Calculated properties

TASK gives LiPt7 (space group Fm-3m) (remark: not checked against measurements) a resistivity–mean free path product, constant-λ approximation of 5.39 ×10⁻¹⁶ Ω m². HSE06 gives cubic Pd3Bi2S2 (space group I213) (cell and coordinates from the r²SCAN meta-GGA) a resistivity–mean free path product, constant-λ approximation of 29.6 ×10⁻¹⁶ Ω m². r2SCAN gives orthorhombic Ni5Al3 (space group Cmmm) (a < b setting) (remark: not checked against measurements) a resistivity–mean free path product for transport along a, constant-λ approximation of 10.7 ×10⁻¹⁶ Ω m², a b-axis ρ₀λ figure of merit in the constant-mean-free-path approximation of 18.4 ×10⁻¹⁶ Ω m², a ρ₀λ product along c (constant mean free path approximation) of 11.0 ×10⁻¹⁶ Ω m² and a (ρ₀λ)_avg, average over transport directions, constant mean free path of 12.6 ×10⁻¹⁶ Ω m². r2SCAN predicts that filled skutterudite LaOs4As12 (cell and coordinates from the r²SCAN meta-GGA) has a resistivity–mean free path product, constant-λ approximation of 31.3 ×10⁻¹⁶ Ω m². r²SCAN+SOC predicts that hexagonal YRh2Si (space group P63/mmc) (cell and coordinates from the r²SCAN meta-GGA) has a resistivity–mean free path product for transport along a, constant-λ approximation of 65.4 ×10⁻¹⁶ Ω m², a ρ₀λ product along c (constant mean free path approximation) of 12.3 ×10⁻¹⁶ Ω m² and a ratio λ/⟨σ⟩ of mean free path to direction-averaged conductivity (constant λ) of 26.8 ×10⁻¹⁶ Ω m². HSE06 gives FeB-type hafnium monosilicide (remark: not checked against measurements) a resistivity–mean free path product for transport along a, constant-λ approximation of 34.0 ×10⁻¹⁶ Ω m², a b-axis ρ₀λ figure of merit in the constant-mean-free-path approximation of 30.4 ×10⁻¹⁶ Ω m², a ρ₀λ product along c (constant mean free path approximation) of 35.3 ×10⁻¹⁶ Ω m² and a (ρ₀λ)_avg, average over transport directions, constant mean free path of 33.1 ×10⁻¹⁶ Ω m². PBEsol predicts that MoPt2-type VNi2 (remark: not checked against measurements) has a resistivity–mean free path product for transport along a, constant-λ approximation of 4.23 ×10⁻¹⁶ Ω m², a b-axis ρ₀λ figure of merit in the constant-mean-free-path approximation of 6.37 ×10⁻¹⁶ Ω m², a ρ₀λ product along c (constant mean free path approximation) of 18.2 ×10⁻¹⁶ Ω m² and a (ρ₀λ)_avg, average over transport directions, constant mean free path of 6.69 ×10⁻¹⁶ Ω m². LAK predicts that hexagonal yttrium disilicide (cell and coordinates from the r²SCAN meta-GGA) (remark: the lattice has imaginary phonons at 295 K in one or more functionals) has a resistivity–mean free path product for transport along a, constant-λ approximation of 6.80 ×10⁻¹⁶ Ω m², a ρ₀λ product along c (constant mean free path approximation) of 13.0 ×10⁻¹⁶ Ω m² and a ratio λ/⟨σ⟩ of mean free path to direction-averaged conductivity (constant λ) of 8.09 ×10⁻¹⁶ Ω m². r2SCAN predicts that cubic Ti3AlN (space group Pm-3m) (cell and coordinates from the r²SCAN meta-GGA) (remark: the lattice has imaginary phonons at 295 K in one or more functionals) has a resistivity–mean free path product, constant-λ approximation of 20.7 ×10⁻¹⁶ Ω m². r²SCAN+SOC predicts that MoBe12 (space group I4/mmm) (r2SCAN structure) has a resistivity–mean free path product for transport along a, constant-λ approximation of 26.4 ×10⁻¹⁶ Ω m², a ρ₀λ product along c (constant mean free path approximation) of 15.8 ×10⁻¹⁶ Ω m² and a ratio λ/⟨σ⟩ of mean free path to direction-averaged conductivity (constant λ) of 21.6 ×10⁻¹⁶ Ω m². LAK gives tetragonal LaOs2Si2 (space group I4/mmm) (cell and coordinates from the r²SCAN meta-GGA) a resistivity–mean free path product for transport along a, constant-λ approximation of 22.4 ×10⁻¹⁶ Ω m², a ρ₀λ product along c (constant mean free path approximation) of 10.1 ×10⁻¹⁶ Ω m² and a ratio λ/⟨σ⟩ of mean free path to direction-averaged conductivity (constant λ) of 15.9 ×10⁻¹⁶ Ω m². LAK predicts that V5SiB2 T2 phase (cell and coordinates from the r²SCAN meta-GGA) has a resistivity–mean free path product for transport along a, constant-λ approximation of 17.9 ×10⁻¹⁶ Ω m², a ρ₀λ product along c (constant mean free path approximation) of 14.9 ×10⁻¹⁶ Ω m² and a ratio λ/⟨σ⟩ of mean free path to direction-averaged conductivity (constant λ) of 16.8 ×10⁻¹⁶ Ω m². LAK gives rhombohedral Sr3Ag2 (space group R-3) (cell and coordinates from the r²SCAN meta-GGA) a resistivity–mean free path product for transport along a, constant-λ approximation of 34.4 ×10⁻¹⁶ Ω m², a ρ₀λ product along c (constant mean free path approximation) of 24.7 ×10⁻¹⁶ Ω m² and a ratio λ/⟨σ⟩ of mean free path to direction-averaged conductivity (constant λ) of 30.4 ×10⁻¹⁶ Ω m². PBEsol gives MgCu2-type Al2La (cell and coordinates from the r²SCAN meta-GGA) a resistivity–mean free path product, constant-λ approximation of 15.8 ×10⁻¹⁶ Ω m². r²SCAN+SOC gives W2B (space group I4/mcm) (r2SCAN structure) (remark: the lattice has imaginary phonons at 295 K in one or more functionals) a resistivity–mean free path product for transport along a, constant-λ approximation of 10.7 ×10⁻¹⁶ Ω m², a ρ₀λ product along c (constant mean free path approximation) of 8.89 ×10⁻¹⁶ Ω m² and a ratio λ/⟨σ⟩ of mean free path to direction-averaged conductivity (constant λ) of 10.0 ×10⁻¹⁶ Ω m². LAK gives Cr3Si-type Mo3Os (cell and coordinates from the r²SCAN meta-GGA) a resistivity–mean free path product, constant-λ approximation of 8.47 ×10⁻¹⁶ Ω m².